gas-phase dissociative attachment (e + GeH2(SiH3) → SiH3⁻ + GeH2) was studied in CCSD(T)//ωB97X-D3(BJ) (remark: not checked against measurements), where its 0 K thermochemical threshold energy equals 0.69 eV. the gas-phase dissociative ionization e⁻ + Ga(SMe)3 → Ga(SMe)2⁺ + SMe + 2 e⁻ was studied in B2GP-PLYP-D3(BJ)//ωB97X-D3(BJ) (remark: not checked against measurements), where its 0 K thermochemical threshold energy equals 10.02 eV. dissociative electron ionisation of isolated V(NH2)3 (products: V(NH2)2, NH2⁺, 2 e⁻) was studied in PBE0-D3(BJ)//ωB97X-D3(BJ) (remark: not checked against measurements), where its 0 K thermochemical threshold energy equals 14.44 eV. Within r²SCAN-D4//ωB97X-D3(BJ), the gas-phase dissociative electron attachment e⁻ + ScCp2 → ScCp + Cp⁻ (remark: not checked against measurements) is found to have a 0 K thermochemical threshold energy of 2.65 eV. Within r²SCAN-D4//ωB97X-D3(BJ), the gas-phase dissociative ionization e⁻ + GaMeBr → GaBr⁺ + CH3 + 2 e⁻ (remark: not checked against measurements) is found to have a 0 K thermochemical threshold energy of 10.44 eV. gas-phase dissociative attachment (e + SiCl3(NSi2H6) → NSi2H6⁻ + SiCl3) was studied in B2GP-PLYP-D3(BJ)//ωB97X-D3(BJ) (remark: not checked against measurements), where its 0 K thermochemical threshold energy equals 2.08 eV. the gas-phase dissociative ionization e⁻ + OPh → Ph + O⁺ + 2 e⁻ (parent molecule: phenoxyl radical) was studied in CCSD(T)//ωB97X-D3(BJ) (remark: not checked against measurements), where its 0 K thermochemical threshold energy equals 18.84 eV. the gas-phase dissociative electron attachment e⁻ + PhNHMe → C7H8N (SMILES C[N]c1ccccc1) + H⁻ (parent molecule: N-methylaniline) was studied in ωB97M-V//ωB97X-D3(BJ) (remark: not checked against measurements), where its 0 K thermochemical threshold energy equals 3.01 eV. the gas-phase dissociative electron attachment e⁻ + InMe(dmp) → InMe + dmp⁻ (dmp: 3-dimethylaminopropyl) was studied in PBE0-D3(BJ)//ωB97X-D3(BJ) (remark: not checked against measurements), where its 0 K thermochemical threshold energy equals 1.61 eV. the gas-phase dissociative ionization e⁻ + Mo(NtBu)2(NH2) → Mo(NtBu)2 + NH2⁺ + 2 e⁻ was studied in r²SCAN-D4//ωB97X-D3(BJ) (remark: not checked against measurements; a ground state's spin is unsure), where its 0 K thermochemical threshold energy equals 15.03 eV. Within B2GP-PLYP-D3(BJ)//ωB97X-D3(BJ), the gas-phase dissociative electron attachment e⁻ + Ta(NEt)I3 → Ta(NEt)I2⁻ + I (remark: not checked against measurements; a ground state's spin is unsure) is found to have a 0 K thermochemical threshold energy of 2.38 eV. Within B2GP-PLYP-D3(BJ)//ωB97X-D3(BJ), the gas-phase ion-pair formation e⁻ + TiCp(NH2) → Ti(NH2)⁺ + Cp⁻ + e⁻ (remark: not checked against measurements) is found to have a 0 K thermochemical threshold energy of 8.89 eV. Within B2GP-PLYP-D3(BJ)//ωB97X-D3(BJ), the gas-phase dissociative ionization e⁻ + GeMe2Cl2 → GeMe2Cl + Cl⁺ + 2 e⁻ (remark: not checked against measurements) is found to have a 0 K thermochemical threshold energy of 17.15 eV. Within ωB97M-V//ωB97X-D3(BJ), the electron-impact fragmentation of NiHCl gas into the cation NiH⁺ and the atomic anion Cl⁻ (remark: not checked against measurements) is found to have a 0 K thermochemical threshold energy of 8.38 eV. Within PBE0-D3(BJ)//ωB97X-D3(BJ), the gas-phase dissociative ionization e⁻ + Co(OMe) → Co + OCH3⁺ (rearranged) + 2 e⁻ (remark: not checked against measurements; a ground state's spin is unsure) is found to have a 0 K thermochemical threshold energy of 10.15 eV. Within B2GP-PLYP-D3(BJ)//ωB97X-D3(BJ), the gas-phase dissociative ionization e⁻ + GaMe(OSiH3) → Ga(OSiH3) + CH3⁺ + 2 e⁻ (remark: not checked against measurements) is found to have a 0 K thermochemical threshold energy of 10.53 eV.